Simulation summary

1. W(110) (clean surface), tris(cyclopentadienyl)lanthanum adsorbed on a full inhibitor layer of (dimethylamino)trimethylsilane (bound by SiMe3(NMe2) → SiC5H14N* + ½ H2; 2.0 per nm²), surface cell area 1.48 nm²: transition-state theory on r²SCAN+rVV10 (remark: not checked against measurements; it binds more strongly between the inhibitors; with estimated vibrations) log10 of the prefactor of molecular desorption in s⁻¹ at 250 °C 19.6